First-principles data

formula, space group, functional, remark, computed smallest direct gap [eV]
F, R-3m, rVV10, doubtful: two programs disagree under rVV10, 1.797